Simulation summary

* Ca2CuZnO4 [P4/mmm]: vdW-DF-cx (remark: doubtful: it includes the strain energy of another functional's geometry) E_f -2.02 eV atom⁻¹
* MgZnCdO3 [P1]: DFT-PBEsol E_f -1.70 eV atom⁻¹